First-principles data

## orthorhombic AuCu2Zn in #25, (110)-oriented surface, d_slab = 6.5 Å
DFT (r2SCAN) results
E_vac − EF: 4.8 eV

## tetragonal MgNiSi in #129, (100)-oriented surface, d_slab = 7.7 Å
DFT (r2SCAN) results
E_vac − EF: 4.4 eV

## MnS2, P substituting for S in a sheet, 1 in 24
DFT (r2SCAN) results
E_vac − EF: 6.0 eV

## tetragonal CaMgAu2 in #123, (110)-oriented surface, d_slab = 4.8 Å
hybrid DFT (HSE06) results
E_vac − EF: 3.1 eV